First-principles data

With DFT-LDA, we obtain for PbSb (P6_3/mmc) a net spin moment of 0.00 μB per atom.

Calculations on Sb2O3 (Iba2) with DFT-LDA yield a net spin moment of 0.00 μB per atom.

Calculations on DyRhGa5 (P4/mmm) with r2SCAN meta-GGA (remark: 4f moments left out) yield a net spin moment of 0.00 μB per atom.

With r2SCAN+rVV10, we obtain for Be3SnTe4 (Pm) a net spin moment of 0.00 μB per atom.

Calculations on Ba3LaAlGeO8 (P2_1/m) with r2SCAN meta-GGA yield a net spin moment of 0.00 μB per atom.

With r2SCAN+rVV10, we obtain for CdGa2SiN4 (Pmn2_1) a net spin moment of 0.00 μB per atom.

Calculations on MnFe (Pm-3m) with r2SCAN meta-GGA yield a net spin moment of 0.00 μB per atom.

Calculations on Ba2Mg3SnSb3 (P-3m1) with r2SCAN meta-GGA yield a net spin moment of 0.00 μB per atom.